amorphous In-Ga-Zn-O (In:Ga:Zn = 2:2:1), O atom (bonded to 2 In, 1 Ga and 1 Zn; to 1 In, 1 Ga and 2 Zn without the defect; 3.31 Å from the defect) at interstitial H (charge -1; as a hydroxyl; nearest metals Zn at 2.5 Å, In at 2.6 Å, In at 2.6 Å, Zn at 2.9 Å and Ga at 3.0 Å) by DFT-r2SCAN (remark: not checked against measurements; a learned potential made the glass; metals trap two of the electrons, and in HSE06 such forms are almost never as stable as charge +1; includes a lasting rearrangement of the glass; without the cell's charged background, about 0.2 eV higher per unit of positive charge; with the core hole its sign may differ) => initial-state O 1s core-level binding energy shift relative to the O average in the defect-free film -0.28 eV, initial-state O 1s core-level shift (CLS) from the same atom's binding energy in the pristine structure -0.17 eV
Al3Y (P63/mmc), 0.2 at.% excess Al by r²SCAN + transition-state theory with r²SCAN vibrations (remark: this method missed its lab check on diffusion in compounds; a lower path may exist) => in-plane (basal) diffusion activation energy Q of Y at 300 °C (net atomic transport, not tracer) 3.66 eV, lg(D_⊥c/(cm²/s)) of Y, net-transport non-tracer diffusivity, T = 100 °C -51.9, lg(D_⊥c/(cm²/s)) of Y, net-transport non-tracer diffusivity, T = 300 °C -34.6, lg(D_⊥c/(cm²/s)) of Y, net-transport non-tracer diffusivity, T = 400 °C -29.9, pre-exponential factor of the net-transport (non-tracer) diffusion coefficient of Y in the basal plane 0.003 cm²/s, basal-plane activation volume ΔV* of the net-transport diffusion coefficient of Y (not the tracer coefficient) 1.23 atomic volumes
hydrogenation of the surface acac ligand to Hacac* by NH3*, leaving NH2*, on Ru(10-11), Hacac: acetylacetone (enol), acac: acetylacetonate by harmonic transition-state theory on optB88-vdW//rev-vdW-DF2 (remark: the same calculation in rev-vdW-DF2 missed its lab check on barriers) => log10 of the forward rate constant in s⁻¹ at 200 °C, per site at unit coverages 1.0, log10 of the forward rate constant in s⁻¹ at 300 °C, per site at unit coverages 2.9, log10 of the forward rate constant in s⁻¹ at 400 °C, per site at unit coverages 4.3, log10 of the site-normalized backward rate constant in s⁻¹ at unit coverages, 300 °C 7.2
low-density a-InGaZnO4 model with ρ = 5.24 g·cm⁻³, Ga atom (neighbours O at 1.84, 1.87, 1.92, 2.07 and 2.09 Å; nearest metal Ga at 3.08 Å; 2.52 Å from the defect) at interstitial H (charge +1; as a hydroxyl; nearest metals Ga at 2.4 Å, Ga at 2.5 Å, Ga at 2.5 Å, Ga at 2.6 Å and Zn at 2.8 Å) by HSE06 on r²SCAN geometries (remark: such values missed their lab check; a learned potential made the glass) => ⁷¹Ga quadrupolar coupling constant C_Q -19.9 MHz, quadrupole asymmetry parameter η 0.84
cubic In2O3, Be incorporated on the In sublattice, In site, CN = 6 (O), d_avg = 2.19 Å, M = 1 μB (q = 0), 0 μB (q = -1) by DD-r²SCAN (remark: the same atoms are lower as another defect; such barriers missed their lab check, and real ones can be far lower) => height of the crossing point above the initial-state minimum in the configuration coordinate diagram, electron capture at q = 0 0.07 eV, Marcus barrier for electron capture in charge state 0 0.09 eV
an interstitial H2 molecule in amorphous In-Ga-Zn oxide (In:Ga:Zn = 5:1:3) by HSE06 (relaxed in HSE06) (remark: a learned potential made the glass; not checked against measurements) => standard deviation over void-adjacent sites of the lowest single-step barrier for H2 dissociation into a metal-bound H and a hydroxyl in charge state 0 0.17 eV, standard deviation across sites next to voids of the minimum single-jump diffusion barrier of H2 (q = 0) 0.64 eV
pristine W(110), bis(tert-butylimido)bis(dimethylamido)molybdenum adsorbed on a full inhibitor layer of aniline (bound by aniline → C6H6N* + ½ H2; 2.0 per nm²), A = 1.48 nm² per cell by transition-state theory on r²SCAN+rVV10 (remark: not checked against measurements; with estimated vibrations) => activation energy of non-dissociative desorption at 250 °C (Arrhenius) 1.04 eV, log10 of the attempt frequency for molecular desorption in s⁻¹ at 250 °C 19.7, lg(k_des/s⁻¹), molecular desorption, T = 150 °C 7.3, lg(k_des/s⁻¹), molecular desorption, T = 250 °C 9.7, lg(k_des/s⁻¹), molecular desorption, T = 350 °C 11.3
pristine Pt(111), one impact of a neutral 6.8 eV Xe atom, 30° off-normal incidence, aimed along a line 1.18 Å from one top-layer Pt atom and 1.58 Å from another, substrate temperature 0 K, depths relative to the highest substrate atom, negative above it by r²SCAN molecular dynamics (remark: one trajectory, not a mean) => depth of the impinging particle after 1.3 fs of simulation time -4.19 Å, depth of the impinging particle after 24 fs of simulation time -3.56 Å, depth of the impinging particle after 44.4 fs of simulation time -3.00 Å, depth of the impinging particle after 65.1 fs of simulation time -2.44 Å, depth of the impinging particle after 88.1 fs of simulation time -1.92 Å, depth of the impinging particle after 93.9 fs of simulation time -1.84 Å